Within r2SCAN with HSE06 band edges, the La3Se4/Si(111) contact (remark: this method failed its lab check) is found to have a Schottky barrier to the conduction band of 0.26 eV and a Schottky barrier to the valence band of 0.86 eV. the 4H-SiC/a-Y0.7Hf0.3ON0.43 interface was studied in r2SCAN with hybrid band edges (remark: a learned potential made the glass; this method failed a lab check: barrier for electrons), where its ΔEc (insulator relative to the semiconductor) equals -0.323 eV.